## Ba₄H₄Se₄I₃Br (Cm)
MS-PBEl results
remark: doubtful: it includes the strain energy of another functional's geometry
ΔE_mix vs. P63mc BaHSeI and P63mc BaHSeBr: 1.914 meV atom⁻¹